Calculations on the recoil ejection of F from the surface of F-modified Cu(111) (6.1 F nm⁻² added to the bare surface) (outermost surface F, 3-fold coordinated to Cu, kicked straight out along the normal, lateral cell area 0.66 nm², 0 K) with r2SCAN yield a mean length of its F-Cu bonds to the surface (before the kick) of 2.07 Å, a Bader charge of the kicked F (before the kick) of -0.69 e and a mean Bader charge of the Cu bonded to it (before the kick) of 0.20 e.